With LAK with a full core hole on r²SCAN geometries, we obtain for an O atom (neighbours Zn at 1.89 Å (which has 3 O), Zn at 1.98 Å (4 O), Zn at 2.13 Å (4 O), Zn at 2.15 Å (4 O); 1.61 Å from the defect) at an O vacancy (charge +2; the missing O was bonded to 4 Zn; nearest metals Zn at 1.9 Å, Zn at 1.9 Å, Zn at 2.1 Å, Zn at 2.3 Å and Zn at 3.4 Å) in a-In-Zn-O (cation ratio In:Zn = 1:5) (smeared by 1 eV, energy axis anchored to the peak position measured for ZnO) (remark: not checked against measurements; a learned potential made the glass; includes a lasting rearrangement of the glass) an absolute height of the 1st of 2 peaks in the oxygen K-edge absorption spectrum of 1.09 Mb and a peak absorption cross section at the oxygen K edge (2nd peak out of 2) of 0.46 Mb.
With rev-vdW-DF2, we obtain for a bilayer of PtSSe (Se-Pt-S from the bottom) on PtS2 in AbC AbC stacking (sites lettered from the bottom, anions in capitals, strained to a common lattice) (remark: not checked against measurements; sensitive to the choice of valence shells) a vdW gap d_vdW (atomic plane to atomic plane) of 2.676 angstrom.
With r²SCAN+rVV10, we obtain for the tetragonal polymorph of Hf0.5Zr0.5O2 (P42/nmc) with tin replacing 6.25% of the host cations (-2% biaxial strain relative to the polar phase's (111) plane, lowest-energy orientation for this phase, one Hf15Zr15Sn2O64 SQS cell) (remark: the tetragonal cell is distorted, and is tetragonal only on average) an average Bader charge of Sn of 2.58 e, an average Bader charge of Hf of 2.73 e, an average Bader charge of Zr of 2.69 e and an average Bader charge of O of -1.35 e.
Calculations on interstitial Cl diffusion in Nb2N (space group P-31m) (in its stable configuration Cl displaces N and occupies its site, in the direction of fastest diffusion, which lies in the (001) plane) with r²SCAN + harmonic transition-state theory (remark: not checked against measurements; the lowest interstitial has a host atom off its site, which may take a high barrier to reach; in the undisturbed crystal it would dissolve less, bind to vacancies more strongly and perhaps move faster; the small cell strains the saddle, raising its energy; most of the impurity would be trapped at vacancies, so a measured diffusivity would be lower; reaching this path from the most stable site may cost more) yield a log10 diffusivity (m²/s, T = 100 °C) of -20.3, a log10 diffusivity (m²/s, T = 400 °C) of -14.5, a log10 diffusivity (m²/s, T = 800 °C) of -11.8, an apparent activation energy of the diffusion coefficient at 400 °C of 0.96 eV and a log₁₀[D₀/(m² s⁻¹)] at 400 °C of -7.3.
Calculations on an O atom (bonded to 2 Ga and 1 Zn; 3.60 Å from the defect) at an O vacancy (charge 0; the missing O was bonded to 1 Ga and 3 Zn; nearest metals Zn at 1.2 Å, Ga at 1.4 Å, Zn at 3.0 Å, Zn at 3.2 Å and Ga at 3.2 Å) in amorphous In-Ga-Zn oxide (In:Ga:Zn = 1:3:2) with LAK on r²SCAN geometries (remark: such values missed their lab check; a learned potential made the glass; includes a lasting rearrangement of the glass) yield an electric quadrupole coupling constant C_Q of the O-17 nucleus of -3.93 MHz.
With r²SCAN, we obtain for an In atom (bonded to 6 O; 3.95 Å from the defect) at interstitial H (charge -1; as a hydroxyl; nearest metals Ga at 2.3 Å, In at 2.6 Å, In at 2.8 Å, In at 2.8 Å and Ga at 3.0 Å) in non-crystalline In–Ga–Zn oxide with [In]:[Ga]:[Zn] = 3:1:2 (remark: not checked against measurements; a learned potential made the glass; it may ionize in a larger cell; metals trap two of the electrons, and in HSE06 such forms are almost never as stable as charge +1; without the cell's charged background, about 0.2 eV higher per unit of positive charge; with the core hole its sign may differ) an initial-state In 1s core-level binding energy shift relative to the In average in the defect-free film of -0.46 eV and an In 1s BE shift (initial state only, same atom, defective minus pristine) of 0.02 eV.
With rev-vdW-DF2, we obtain for COOH adsorbed on Ru(0001) precovered with 1.3 hfac per nm² (1.59 nm² cell, hfac: hexafluoroacetylacetonate) a shortest interfacial O–Ru bond, adsorbate O to surface Ru of 2.14 angstrom, a shortest interfacial C–Ru bond, adsorbate C to surface Ru of 2.05 angstrom, a max. O-C bond length (adsorbate) of 1.32 angstrom and an internal O-H bond length of the adsorbate of 1.00 angstrom.
With r²SCAN, we obtain for an In atom (bonded to 6 O at 2.13 to 2.27 Å) in amorphous In-Ga oxide (In:Ga = 3:1) (defect-free, quenched sample 8) (remark: such values missed their lab check, which had only other elements; a learned potential made the glass) a C_Q(¹¹⁵In) of -147 MHz and an asymmetry parameter of the nuclear quadrupole interaction of 0.76.